crystal & symmetry & system & method & WF [eV] \\
\hline
tetragonal GdCoGa$_5$ & P4/mmm, No. 123 & (102) facet & r²SCAN & 4.14 \\
D019 WCo$_3$ & P6$_3$/mmc, No. 194 & (0001) facet & r²SCAN & 5.04 \\
cubic Ta$_6$AlSb & Pm$\bar{3}$, No. 200 & (221) facet & GGA-PBEsol & 3.97 \\
tetragonal Ti$_3$Si$_2$ & P4/mbm, No. 127 & (100) facet & r²SCAN & 3.89 \\
tetragonal MgNi$_2$Si$_2$ & I4/mmm, No. 139 & (103) facet, treated as non-magnetic & r²SCAN & 4.45 \\
tetragonal Pt$_8$In & I4/mmm, No. 139 & (411) facet & r²SCAN & 5.33 \\
orthorhombic Th$_3$B$_2$N$_3$ & Cmmm, No. 65 & (101) facet & r2SCAN+rVV10 & 2.27 \\
hexagonal Ti$_2$GeN & P6$_3$/mmc, No. 194 & (10$\bar{1}$2) facet & r²SCAN & 3.59 \\